## intermetallic Nb2Mn3Au (space group No. 194)
r2SCAN-L results
remark: doubtful: it includes the strain energy of another functional's geometry
enthalpy of formation: 0.01 eV/atom